First-principles data

With transition-state theory on optB88-vdW//r²SCAN+rVV10, we obtain for the reaction C3H9OSi* + H2O → C3H10OSi + OH* at a full inhibitor layer of (dimethylamino)trimethylsilane (bound by SiMe3(NMe2) + H* → SiC3H9* + C2H7N; 2.7 per nm²) on amorphous MoO3 with 4.1 OH per nm² (a model of molybdenum's native oxide) (1.46 nm² cell, gas at 10 Pa) (remark: r2SCAN+rVV10 missed its lab check on layers' densities and losses; one patch of a glass that a learned potential made) a k_B T² d ln k_des/dT for the gaseous product at 250 °C of 0.83 eV and a log10 k in s⁻¹ for the product desorption step at 250 °C of 10.8.
With harmonic transition-state theory on rev-vdW-DF2, we obtain for the decomposition of CHC* into C2* and H* over Ni/Si-terminated NiSi(010) (lattice constants ordered b < a < c) (remark: this method missed its lab check on barriers; the surface itself rearranges) a log₁₀ of the forward rate constant k_f (s⁻¹) at 200 °C of 3.6, a log₁₀ of the forward rate constant k_f (s⁻¹) at 300 °C of 5.3, a log₁₀ of the forward rate constant k_f (s⁻¹) at 400 °C of 6.6 and a log10 of the reverse rate constant in s⁻¹ at 300 °C, per site at unit coverages of 7.4.
Calculations on the reaction [C2F3O2]* + MoO2Cl2 → Cl* + [C2F3O2]MoO2Cl at a full inhibitor layer of CF3COOH (bound by CF3COOH + OH* → C2O2F3* + H2O; 3.4 per nm²) on amorphous SiO2 surface bearing 4.1 OH groups per nm² (1.45 nm² supercell) with r²SCAN+rVV10 (remark: not checked against measurements; one patch of a glass that a learned potential made; the slab has a lower form) yield a TS energy relative to separated reactants of 1.26 eV, an activation energy from the adsorbed state of 1.79 eV, an energy of the adsorbed products relative to the separated reactants of -0.04 eV and a reaction energy from the separated reactants to the separated products of 0.67 eV.
Calculations on one NH3 molecule in H12Si108 model of a-Si:H with 10% H (one amorphous cell, at the diffusion path's bottleneck, nearest atom 1.01 Å from its center in the gas-free matrix, minimum penetrant–matrix distance N–Si 1.89 Å) with r²SCAN on r²SCAN+rVV10 geometries (remark: not checked against measurements; a learned potential made the glass; bonds of the glass change; for the intact gas, which may also react with the glass; the gas only turns or shifts at the saddle; the barrier is only a lower bound for its path; a lower path may be missing; the top is approximate, as no saddle converged) yield an activation energy for permeation, from the gas phase to the top of the easiest path through the glass of 4.43 eV and a diffusion barrier (highest point on the lowest-barrier path through the glass, relative to the lowest-energy site) of 5.33 eV.